DFT results

Q: What does BEEF-vdW give for orthorhombic Zn2IrPd5 [Cmmm]?
A: The computed E_gap is 0.00 eV.

Task: estimate the HISS result for the (110) surface of MgZr2Ti [P4/mmm] (6.4 Å film).
Answer: computed E_gap 0.00 eV

Task: estimate the GW (G0W0@r²SCAN) result for a (001)-oriented orthorhombic BiAlO3 surface [Pcca] (film thickness 9.8 Å).
Answer: computed E_gap 3.64 eV

Task: estimate the DFT (PBEsol) result for a (110)-oriented monoclinic Ba4PtAg2 surface [C2/m] (film thickness 9.0 Å).
Answer: computed E_gap 0.00 eV